Relaxed structures from a DFT study of Zn at the Σ5 (001) twist grain boundary in bcc Mo

They can include metastable forms and reference structures, such as a clean host or a free molecule. Learned potentials proposed many of the starting structures, and made any amorphous part.

A bicrystal and its third vector (Mo163Zn), relaxed in r2SCAN:
164
Lattice="9.9636 0 -0.0021 0 9.9636 0.0027 -1.9897 1.9912 26.1832" pbc="T T T"
Mo 3.568 5.057 0.001
Mo 2.546 2.244 0.39
Mo 6.419 4.728 0.39
Mo 7.529 7.226 0.391
Mo 1.433 9.712 0.397
Mo 3.64 0.347 1.725
Mo 0.341 1.648 1.731
Mo 8.623 5.326 1.723
Mo 5.329 6.626 1.733
Mo 7.364 2.424 1.922
Mo 4.48 3.486 1.946
Mo 1.597 4.551 1.924
Mo 2.385 7.406 1.927
Mo 9.463 8.468 1.947
Mo 6.579 9.53 1.925
Mo 8.488 0.494 3.415
Mo 5.457 1.494 3.412
Mo 2.484 2.451 3.397
Mo 9.466 3.485 3.411
Mo 6.48 4.517 3.395
Mo 3.507 5.475 3.418
Mo 0.476 6.478 3.414
Mo 7.467 7.434 3.402
Mo 4.483 8.466 3.408
Mo 1.499 9.498 3.402
Mo 3.487 0.488 4.943
Mo 0.494 1.503 4.944
Mo 8.471 5.47 4.943
Mo 5.475 6.485 4.945
Mo 7.468 2.489 4.983
Mo 4.484 3.487 4.995
Mo 1.499 4.481 4.994
Mo 2.487 7.47 4.991
Mo 9.467 8.468 5.002
Mo 6.48 9.462 4.996
Mo 2.489 2.487 6.545
Mo 6.474 4.487 6.535
Mo 4.483 8.469 6.544
Mo 1.49 9.465 6.548
Mo 5.477 1.494 6.552
Mo -0.496 3.486 6.551
Mo 3.488 5.477 6.564
Mo 0.494 6.476 6.554
Mo 7.471 7.473 6.555
Mo 8.472 10.456 6.558
Mo 0.497 1.498 8.101
Mo 7.469 2.486 8.107
Mo 4.481 3.476 8.142
Mo 1.494 4.489 8.15
Mo 8.462 5.479 8.102
Mo 5.477 6.471 8.096
Mo 2.494 7.47 8.119
Mo 3.48 10.46 8.108
Mo -0.491 8.459 8.161
Mo 6.478 9.466 8.152
Mo 5.472 1.492 9.683
Mo 2.49 2.52 9.69
Mo -0.475 3.48 9.685
Mo 6.46 4.479 9.668
Mo 3.486 5.433 9.721
Mo 0.494 6.467 9.691
Mo 7.482 7.51 9.701
Mo 4.511 8.466 9.681
Mo 1.474 9.467 9.691
Mo 8.462 10.422 9.699
Mo 5.482 6.477 11.147
Mo 0.517 1.515 11.173
Mo 7.572 2.548 11.166
Mo 8.364 5.404 11.166
Mo 2.616 7.537 11.194
Mo 3.381 10.398 11.187
Mo 4.62 3.337 11.331
Mo 1.367 4.65 11.363
Mo -0.334 8.317 11.378
Mo 6.311 9.622 11.377
Zn 3.597 5.294 12.649
Mo 2.438 2.774 12.708
Mo 7.423 7.728 12.7
Mo 8.522 10.226 12.7
Mo -0.479 3.137 13.035
Mo 6.411 4.884 13.04
Mo 4.577 7.975 13.121
Mo 1.4 9.911 13.13
Mo 6.712 2.069 13.483
Mo -0.757 5.929 13.475
Mo 1.762 7.036 13.477
Mo 4.24 10.92 13.477
Mo 4.817 3.167 14.816
Mo 1.127 4.849 14.823
Mo -0.134 8.116 14.824
Mo 6.123 9.812 14.802
Mo 1.92 1.895 14.99
Mo 7.959 3.999 15.029
Mo 6.918 6.89 15.017
Mo 2.983 8.978 15.015
Mo -0.943 11.07 15.019
Mo 4.015 6.074 15.052
Mo 6.927 2.001 16.475
Mo -0.011 3.023 16.494
Mo 2.981 3.993 16.495
Mo 5.967 4.982 16.495
Mo -0.963 5.993 16.486
Mo 1.963 6.977 16.497
Mo 4.962 7.989 16.489
Mo 7.96 8.975 16.492
Mo 0.992 9.954 16.499
Mo 4.019 10.974 16.479
Mo 4.966 3.007 18.028
Mo 0.997 4.993 18.042
Mo -0.017 7.987 18.031
Mo 5.984 9.978 18.029
Mo 1.987 2.002 18.071
Mo 7.963 3.996 18.084
Mo 3.978 5.994 18.084
Mo 6.965 6.982 18.081
Mo 2.984 8.978 18.082
Mo -1.002 10.975 18.07
Mo 6.963 2.005 19.62
Mo -0.01 3.002 19.635
Mo 2.982 3.995 19.633
Mo 5.973 4.991 19.641
Mo -1.004 5.992 19.636
Mo 1.984 6.989 19.633
Mo 4.977 7.988 19.634
Mo 7.966 8.978 19.628
Mo 0.993 9.974 19.643
Mo 3.978 10.974 19.634
Mo 1.977 2.005 21.235
Mo 4.973 3.002 21.181
Mo 7.975 3.994 21.24
Mo 0.988 4.999 21.193
Mo 3.978 5.987 21.202
Mo 6.958 6.987 21.237
Mo -0.008 7.985 21.185
Mo 2.991 8.975 21.24
Mo 5.969 9.979 21.191
Mo -1.006 10.968 21.194
Mo 6.962 2.022 22.762
Mo -0.009 2.999 22.771
Mo 2.984 3.973 22.771
Mo 6.006 4.995 22.784
Mo -1.041 5.984 22.784
Mo 1.982 7.005 22.769
Mo 4.974 7.982 22.772
Mo 7.967 8.956 22.768
Mo 1.024 9.977 22.786
Mo 3.94 10.966 22.783
Mo 4.975 2.997 24.238
Mo -0.007 7.979 24.241
Mo 1.056 5.095 24.262
Mo 3.912 5.883 24.26
Mo 6.039 10.078 24.263
Mo -1.07 10.866 24.261
Mo 1.834 2.153 24.457
Mo -1.847 3.843 24.455
Mo 6.817 7.135 24.457
Mo 3.133 8.828 24.455
Mo 6.215 4.931 25.79
Mo -1.247 6.044 25.792
Mo 1.233 9.913 25.794
Mo 3.733 11.026 25.795
Mo 6.562 2.062 26.174
Mo 3.402 3.91 26.176
Mo -1.578 8.894 26.18

A bicrystal and its third vector (Mo81Zn), relaxed in r2SCAN:
82
Lattice="4.9818 -4.9818 -0.0047 4.9818 4.9818 0.0005 -1.9952 1.9977 26.1636" pbc="T T T"
Mo 8.555 0.073 -0.002
Mo 1.439 -0.254 0.393
Mo 2.551 2.246 0.394
Mo 5.327 -3.339 1.731
Mo 3.641 0.346 1.727
Mo 6.581 -0.433 1.925
Mo 7.365 2.424 1.926
Mo 4.484 3.485 1.949
Mo 4.484 -1.5 3.408
Mo 1.501 -0.469 3.399
Mo 8.49 0.492 3.417
Mo 5.457 1.492 3.415
Mo 2.484 2.45 3.402
Mo 5.476 -3.48 4.942
Mo 3.489 0.484 4.944
Mo 6.482 -0.503 4.992
Mo 7.468 2.486 4.986
Mo 4.485 3.485 4.999
Mo 4.483 -1.499 6.544
Mo 1.49 -0.5 6.542
Mo 8.471 0.491 6.563
Mo 5.476 1.492 6.555
Mo 2.488 2.487 6.553
Mo 6.48 -0.501 8.144
Mo 3.479 0.491 8.106
Mo 0.498 1.491 8.101
Mo 7.471 2.481 8.112
Mo 4.486 3.475 8.147
Mo 4.513 -1.504 9.68
Mo 1.474 -0.506 9.678
Mo 8.462 0.447 9.717
Mo 5.469 1.48 9.688
Mo 2.495 2.514 9.693
Mo 2.607 -2.435 11.177
Mo 3.379 0.422 11.175
Mo 0.515 1.514 11.17
Mo 4.624 3.334 11.346
Mo 6.341 -0.329 11.356
Zn 3.588 5.306 12.638
Mo 2.439 2.774 12.707
Mo 4.511 -1.911 13.067
Mo 1.424 -0.092 13.052
Mo 4.233 0.967 13.462
Mo 6.722 2.067 13.465
Mo 6.101 -0.132 14.794
Mo 4.838 3.165 14.813
Mo 2.97 -0.969 15.004
Mo -0.978 1.104 15.041
Mo 1.929 1.914 14.985
Mo 4.955 -1.962 16.466
Mo 0.978 0.012 16.474
Mo 4.016 1.025 16.462
Mo 6.933 2.011 16.472
Mo 2.97 4.005 16.478
Mo 5.976 0.028 18.019
Mo 4.959 3.023 18.014
Mo 2.976 -0.97 18.064
Mo -1.012 1.028 18.066
Mo 1.977 2.017 18.059
Mo 4.968 -1.963 19.612
Mo 0.985 0.025 19.623
Mo 3.97 1.025 19.615
Mo 6.958 2.02 19.61
Mo 2.977 4.012 19.614
Mo 2.985 -0.973 21.223
Mo 5.962 0.032 21.175
Mo -1.011 1.019 21.182
Mo 1.97 2.02 21.218
Mo 4.967 3.017 21.165
Mo 6.956 2.037 22.748
Mo 1.017 0.029 22.767
Mo 3.934 1.017 22.764
Mo -0.016 3.013 22.754
Mo 2.977 3.986 22.751
Mo 6.032 0.129 24.244
Mo 4.969 3.011 24.222
Mo 3.904 5.895 24.243
Mo 3.126 -1.125 24.438
Mo 1.828 2.164 24.437
Mo 1.227 -0.038 25.776
Mo 3.727 1.075 25.772
Mo 3.397 3.915 26.158
